According to DFT-HSE06, Ag4Pd4Ge in I4/mmm has a N(E) within ~0.2 eV of E_F of 0.320 states/eV per atom.
According to DFT (LDA), CaRhSn5 in No. 123 has a N(E) within ~0.2 eV of E_F of 0.352 states/eV per atom.
According to DFT (LDA), Ba2AgCu in No. 160 (under biaxial strain of -3% in the (11-20) plane) has a N(E) within ~0.2 eV of E_F of 0.535 states/eV per atom, an average v_F of 4.397 10⁵ m/s, an E(ε) − E(0) of 7.349 meV per atom and a direction-averaged in-plane stress σ_ip (positive for tension) of -1.149 GPa.
According to DFT-PBEsol, BaNi2SbAs in No. 107 has a N(E) within ~0.2 eV of E_F of 0.717 states/eV per atom.
According to DFT (LDA), Mn2CoGe in No. 216 (under biaxial strain of -1% in the (001) plane) has a N(E) within ~0.2 eV of E_F of 0.867 states/eV per atom, an average v_F of 1.272 10⁵ m/s, a spin polarization near the Fermi level of 86.53 %, a highest spin magnetic moment among all atomic sites of 2.387 μ_B, an E(ε) − E(0) of 1.065 meV per atom and a direction-averaged in-plane stress σ_ip (positive for tension) of -1.672 GPa.
At the AM05 level, ZrPd2Zn in No. 139 shows a N(E) within ~0.2 eV of E_F of 0.696 states/eV per atom and an average v_F of 1.756 10⁵ m/s.
At the DFT (LDA) level, MnCo2Zn4 in No. 166 shows a N(E) within ~0.2 eV of E_F of 0.487 states/eV per atom, a spin polarization near the Fermi level of 16.21 % and a highest spin magnetic moment among all atomic sites of 2.934 μ_B.
According to HSEsol, Au2AgSn in No. 6 has a N(E) within ~0.2 eV of E_F of 0.279 states/eV per atom and an average v_F of 10.40 10⁵ m/s.
According to optB88-vdW, Ta5Ru in Cmmm (+4.5% uniaxial strain along [100], other dimensions held) has a N(E) within ~0.2 eV of E_F of 0.808 states/eV per atom.
According to optB88-vdW, RuPt in No. 123 (under +3.6% shear between [100] and [001]) has a N(E) within ~0.2 eV of E_F of 1.465 states/eV per atom, an average v_F of 4.476 10⁵ m/s, an E(ε) − E(0) of 11.66 meV per atom and a shear stress component of 6.812 GPa.
At the DFT-PBEsol level, δ-AuSn in No. 194 (+1% [0001] uniaxial strain) shows a N(E) within ~0.2 eV of E_F of 0.331 states/eV per atom, an average v_F of 11.52 10⁵ m/s, an E(ε) − E(0) of 0.988 meV per atom and a uniaxial tensile stress (negative in compression) of 1.306 GPa.
According to rVV10, TaReS2Se2 in P3m1 has a N(E) within ~0.2 eV of E_F of 0.769 states/eV per atom, a Hill-averaged shear modulus G_H of 20.83 GPa, a modulus of elasticity (Hill average) of 55.13 GPa, a C11 of 131.0 GPa, a C12 of 78.97 GPa and a C13 of 8.31 GPa.
According to DFT (LDA), TiAlSi in No. 153 has a N(E) within ~0.2 eV of E_F of 0.806 states/eV per atom.
According to DFT-r2SCAN, SrLaAgIn in No. 216 has a N(E) within ~0.2 eV of E_F of 0.705 states/eV per atom, an average v_F of 4.218 10⁵ m/s and a direction-averaged ω_p of 3.989 eV.
According to DFT-r2SCAN, ordered In0.5Al0.5Ge in No. 123 has a N(E) within ~0.2 eV of E_F of 0.375 states/eV per atom, an average v_F of 11.02 10⁵ m/s, a direction-averaged ω_p of 8.773 eV, a ħω_p,ab of 9.920 eV, an intraband plasma frequency ω_p (E ∥ c) of 5.837 eV and a directionally averaged resistivity–mean free path product of 8.595 10⁻¹⁶ Ω m².
According to DFT (LDA), Ti2NbAl5 in I4/mmm has a N(E) within ~0.2 eV of E_F of 0.603 states/eV per atom.